DFT results

* N2 O1 Ti2 (Cmc2<sub>1</sub>), ε_[001] = -2%, uniaxial: GGA-PBE average electron effective mass 0.95 mₑ